compound; space group; case; method; remark; result; expt.
CoAuTl2Al2; R-3m; (11-20) surface, 4.2 Å film; r2SCAN; -; calculated band-gap energy 0.0 eV; -
Ca2P; R-3m; (0001) biaxial strain, ε∥ = -1%; PBEsol; -; DOS within ~0.4 eV of EF 0.521 states/eV per atom; -
InAlO3; R3c; -; PBE; doubtful; mh* (harmonic average over directions) 2.675 m₀; -
silica (SiO2); P1; -; revPBE; -; "calculated widest DOS gap near the Fermi level EF 6.215 eV; calculated energy gap between occupied and unoccupied states 6.215 eV"; SiO2 (phase not stated): band gap = 9.0 eV (indirect)